{"formula": "H-elimination step cyclo[CCH(O)CHCHCH]* → cyclo[C(O)CCHCHCH]* + H* on an Cu(111) slab", "xc": "optB88-vdW//rev-vdW-DF2", "remark": "not checked against measurements", "reaction energy at infinite separation of the adsorbed species [eV]": -0.12}
{"formula": "(0001) facet of LaF3", "case": "reaction La* + F* + NH3(g) → La(NH2)* + HF(g) at a top La atom (originally bonded to 9 F), simulation cell with a 1.33 nm² cross-section parallel to the surface", "xc": "rev-vdW-DF2//r²SCAN+rVV10", "remark": "not checked against measurements", "ΔE_uptake of the ligand [eV]": 1.48}
{"formula": "second transition state in the aqueous cleavage of the Si-O bond of Si(OH)2-O in the ring Si(OH)2O(SiH2O) (a cluster model of strained SiO2) by H2PO4⁻", "case": "3 further explicit waters, etchant at 1 mol/L, associative path; at this point: Si-O breaks", "xc": "B3LYP-D4/C-PCM", "r(Si–O_leaving) [angstrom]": 2.111, "imaginary-mode frequency νi (magnitude) [cm-1]": 143}
{"formula": "protonolysis reaction TaBr5(g) + PH3(g) → Ta(PH2)Br4(g) + HBr(g)", "xc": "transition-state theory with Eckart tunneling on CCSD(T)//ωB97X-D3(BJ)", "remark": "the same calculation in ωB97M-V missed its lab check on rates; its basis overbinds saddles with such heavy atoms, so the barrier is probably too low", "log10 of the high-pressure-limit rate constant (cm³ molecule⁻¹ s⁻¹) at 100 °C": -25.6, "log10 of the high-pressure-limit rate constant (cm³ molecule⁻¹ s⁻¹) at 200 °C": -23.0, "log10 of the high-pressure-limit rate constant (cm³ molecule⁻¹ s⁻¹) at 300 °C": -21.3, "log10 of the high-pressure-limit rate constant (cm³ molecule⁻¹ s⁻¹) at 400 °C": -20.1}
{"formula": "the aqueous conversion of [Hg(C2H3N3)2(H2O)3]²⁺ (distorted square pyramidal, singlet, ligand bound by 2 ring N, protonated at ring N ×2) to [Hg(C2H3N3)2(H2O)]²⁺ (T-shaped, singlet, ligand bound by 2 ring N, protonated at ring N ×2)", "case": "balanced by liquid water; ligand, in any protonation state: 1,2,4-triazole", "xc": "ωB97M-V/SMD//B3LYP-D4 with no outer waters", "remark": "not checked against measurements; a structure keeps a stray imaginary mode", "standard-state Gibbs free energy change (25 °C) [kJ/mol]": -7.2}
{"formula": "orthorhombic yttrium trifluoride", "sg": "No. 62", "case": "C dopant on an Y site", "xc": "HSE06", "remark": "the host's gap may be too narrow; this method missed its lab check", "charge-state transition level (3-/4-) referenced to the VBM [eV]": 8.23, "charge-state transition level (3-/4-) under the CBM [eV]": 2.00}
{"formula": "Sn(NMe2)4 adsorbed on hydroxylated rutile SnO2(110), with 4.7 terminal OH and 4.7 bridging OH per nm²", "case": "molecularly adsorbed at 0.78 per nm²", "xc": "r²SCAN+rVV10 in VASP", "remark": "not checked against measurements; depends on the slab's thickness; at best metastable, as a reacted form is lower in r2SCAN+rVV10", "ΔE_ads (negative means binding) [eV]": -1.04}
{"formula": "amorphous InGaZnO4 with 6.9 OH per nm²", "case": "band of the rock of CH3 bonded to Al (the higher in wavenumber of 2 such; 2 modes per cell) at the reacting site before the step O-H* + O-AlMe2* → (O)2AlMe* + CH4 (earlier: AlMe3 monomer binds at O-H and loses Me as CH4), 1.2 nm² cell", "xc": "r²SCAN+rVV10", "remark": "such values missed their lab check in r2SCAN+rVV10; one small patch, and a learned potential made the glass; noisy force constants", "harmonic vibrational frequency (intensity-weighted average) [cm-1]": 702}
{"formula": "intermediate complex on the reactant side of the transition state for the gas-phase insertion TaBr5 + GeH2 → Ta(GeH2Br)Br4", "case": "total electron spin 0", "xc": "ωB97X-D3(BJ)", "Ta-Br internuclear distance for the bond broken in going from reactants to products [angstrom]": 2.63, "Ta–Br Mayer BO (bond cleaved in the reaction)": 0.68, "Ta–Ge distance (bond formed in the reaction) [angstrom]": 3.23, "Mayer bond index of the Ta-Ge bond that the reaction creates": 0.23, "Ge–Br distance (bond formed in the reaction) [angstrom]": 2.52, "Mayer bond index of the Ge-Br bond that the reaction creates": 0.58}
{"formula": "RuAl(110) bearing 4.0 F per nm² on the terrace", "case": "etch step *RuF + *F → RuF2(g) (the Ru is an adatom, and takes F from the terrace), simulation cell with a 1.00 nm² cross-section parallel to the surface", "xc": "RPBE//r²SCAN+rVV10", "remark": "not checked against measurements; its electronic state is in doubt; r2SCAN+rVV10's magnetism here may be an artefact; the open-shell product is less sure", "Ea,overall (largest rise from any state to a later one, incl. desorption) [eV]": 3.61}
{"formula": "tetragonal SrTiO3", "sg": "I4/mcm", "case": "Tc on Ti's site, charge +1, spin 1, about C1 symmetry, nucleus: O with 1 Tc at 1.94 Å, 1 Ti at 2.02 Å and 2 Sr at 2.69 to 2.74 Å, 1.94 Å from the atom with the most spin", "xc": "PBEsol on HSE06 geometries", "remark": "some of the distortion may be the host's own", "a_iso(¹⁷O) [MHz]": 0.54, "anisotropic ¹⁷O hyperfine coupling constant b (A∥ = a + 2b) [MHz]": -5.06, "¹⁷O quadrupolar coupling constant CQ [MHz]": -1.78, "spin density integrated over the atom's Voronoi cell [electrons]": 0.062}
{"formula": "PtSSe/PtS2 van der Waals bilayer in AbC CbA stacking, upper PtSSe layer with S facing PtS2, Se facing vacuum and Pt in between", "case": "stacking order: bottom → top, anions: uppercase, in-plane lattices: strained to match", "xc": "optB86b-vdW", "remark": "not checked against measurements", "electrostatic potential step Δφ across the slab (vacuum above minus below) [mV]": 704.9}